Simulation summary

compound, space group, system, functional, net magnetic moment μ [μ_B/atom]
Y2V2O7, Fd-3m, at 1.5 GPa, r2SCAN meta-GGA, 0.18